We ran DFT (PBE) on rhombohedral SnCdTe3 (R3m) and found that its density of states within about 0.4 eV of the Fermi level is 0.599 states/eV per atom.

We ran PBE+rVV10L on Ga substituting for Ge in trigonal SnGeSe4 (P-3m1) (1 in 4) (remark: doubtful) and found that its density of states within about 0.4 eV of the Fermi level is 0.315 states/eV per atom.

We ran AM05 on full-Heusler Pd2LiGe and found that its density of states within about 0.4 eV of the Fermi level is 0.449 states/eV per atom.

When Sr substituting for La in 2H-LaBr2 (P63/mmc) (1 in 8) is calculated with PBE+D3(BJ) (remark: doubtful), the density of states within about 0.4 eV of the Fermi level is 0.830 states/eV per atom.

We ran DFT (PBEsol) on La substituting for Cd in CdPt3 (Pm-3m) (1 in 8) and found that its density of states within about 0.4 eV of the Fermi level is 0.770 states/eV per atom.

We ran DFT (PBE) on W substituting for Ti in TiCoGa5 (P4/mmm) (1 in 4) and found that its density of states within about 0.4 eV of the Fermi level is 0.511 states/eV per atom.

When CaMg9FeCo (P-6m2) is calculated with DFT (PBEsol), the density of states within about 0.4 eV of the Fermi level is 0.763 states/eV per atom, the spin polarisation near the Fermi level is -17.46 % and the largest spin moment on one atom is 2.441 μB.

We ran DFT (PBEsol) on Hf substituting for Zr in rhombohedral Zr3CN (R-3) (1 in 18) and found that its density of states within about 0.4 eV of the Fermi level is 0.592 states/eV per atom.

We ran AM05 on monoclinic Ni3IrTi4Si4 (Pm) and found that its density of states within about 0.4 eV of the Fermi level is 0.631 states/eV per atom.

We ran DFT (PBE) on Ni substituting for Cu (next to 8 Al and 6 Cu) in orthorhombic Al8Cu6IrRu (Cmmm) (16.7% Ni) and found that its density of states within about 0.4 eV of the Fermi level is 0.222 states/eV per atom.

We ran DFT (PBE) on Al substituting for Pt in rhombohedral PtMgO2 (R-3m) (1 in 7) and found that its density of states within about 0.4 eV of the Fermi level is 0.658 states/eV per atom.

When Sr substituting for La in tetragonal ZnLaSbS (P4/nmm) (1 in 8) is calculated with DFT (PBE), the density of states within about 0.4 eV of the Fermi level is 0.214 states/eV per atom.

When orthorhombic ZnCo3Fe2O8 (Imm2) is calculated with DFT (PBEsol), the density of states within about 0.4 eV of the Fermi level is 0.524 states/eV per atom, the spin polarisation near the Fermi level is -84.35 %, the largest spin moment on one atom is 2.222 μB and the energy of mixing from Fe5ZnO8 and Co5ZnO8 in the F-43m structure is 8.042 meV/atom.

When C substituting for N (site 7 of 7) in orthorhombic W5V2N7 (Amm2) (7.14% C) is calculated with DFT (PBE), the density of states within about 0.4 eV of the Fermi level is 0.475 states/eV per atom.

When Fe substituting for W in trigonal WTaSSe3 (P3m1) (1 in 4) is calculated with optB88-vdW, the density of states within about 0.4 eV of the Fermi level is 0.515 states/eV per atom, the spin polarisation near the Fermi level is 18.89 %, the net spin moment of the cell is 1.919 μB and the largest spin moment on one atom is 2.066 μB.

When trigonal Al3CuAg (P3m1) is calculated with DFT (LDA), the density of states within about 0.4 eV of the Fermi level is 0.306 states/eV per atom.

We ran DFT (PBE) on Ta substituting for Zr in Zr2MoRh3 (R-3m) (under -1.5% of biaxial strain in the (0001) plane ({111} on the underlying cubic axes), 1 in 8) and found that its density of states within about 0.4 eV of the Fermi level is 0.921 states/eV per atom.

When Cu substituting for Si (next to 4 Ni and 5 Pd) in monoclinic NiPdSi (Cm) (1 in 9) is calculated with DFT (r2SCAN), the density of states within about 0.4 eV of the Fermi level is 0.449 states/eV per atom.

When Au on a lattice site in hexagonal close-packed Ru (2.78% Au) is calculated with DFT (LDA), the density of states within about 0.4 eV of the Fermi level is 0.795 states/eV per atom.

We ran r²SCAN+D3(BJ) on a neutral vacancy on the Al sublattice in monoclinic Al2Hf6CN (C2/m) (30-atom cell) and found that its density of states within about 0.4 eV of the Fermi level is 0.548 states/eV per atom.

When a neutral vacancy on the Sn sublattice (site 1 of 4) in monoclinic Sn4Si4C5Ge3 (Pm) (32-atom cell) is calculated with DFT (LDA), the density of states within about 0.4 eV of the Fermi level is 0.188 states/eV per atom.

When monoclinic WMo3Zr2N6 (Cm) is calculated with DFT (r2SCAN), the density of states within about 0.4 eV of the Fermi level is 0.283 states/eV per atom and the energy of mixing from ZrMo2N3 and ZrW2N3 in the Cmc21 structure is -1.383 meV/atom.

When a neutral O interstitial in W3GeSi5 (Fmm2) (27-atom cell) is calculated with DFT (PBEsol), the density of states within about 0.4 eV of the Fermi level is 0.203 states/eV per atom.

We ran DFT (PBEsol) on a neutral vacancy on the Na sublattice in cubic Au2Na (Fd-3m) (24-atom cell) and found that its density of states within about 0.4 eV of the Fermi level is 0.260 states/eV per atom.

We ran DFT (PBEsol) on a neutral Mn-on-Si antisite in MnNi2Si (Fm-3m) (32-atom cell) and found that its density of states within about 0.4 eV of the Fermi level is 0.728 states/eV per atom, its spin polarisation near the Fermi level is -30.80 %, its net spin moment of the cell is 34.27 μB and its largest spin moment on one atom is 3.462 μB.

When a neutral vacancy on the N sublattice in η-Hf3N2 (35-atom cell) is calculated with DFT (r2SCAN), the density of states within about 0.4 eV of the Fermi level is 0.345 states/eV per atom.

We ran DFT (r2SCAN) on B substituting for C (site 2 of 2) in trigonal Si2CGe (P3m1) (12.5% B) and found that its density of states within about 0.4 eV of the Fermi level is 0.088 states/eV per atom.

When HfTaPd2Si4 (Pm) (under -1% of biaxial strain in the (100) plane (on the ordered crystal's own axes)) is calculated with LAK, the density of states within about 0.4 eV of the Fermi level is 0.346 states/eV per atom.

When a neutral vacancy on the Nb sublattice in orthorhombic NbN (Amm2) (under -0.75% of biaxial strain in the (11-20) plane, 32-atom cell) is calculated with DFT (PBE), the density of states within about 0.4 eV of the Fermi level is 0.234 states/eV per atom.

We ran GFN1-xTB (tight binding) on a neutral F interstitial in diamond-cubic Ge (Fd-3m) (32-atom cell) and found that its density of states within about 0.4 eV of the Fermi level is 0.124 states/eV per atom.

When tetragonal NiBaS2 (P4/nmm) is calculated with DFT (PBE), the density of states within about 0.4 eV of the Fermi level is 0.569 states/eV per atom.

We ran r²SCAN+rVV10 on orthorhombic PbSi4CGe4 (Imm2) (remark: doubtful) and found that its density of states within about 0.4 eV of the Fermi level is 0.134 states/eV per atom.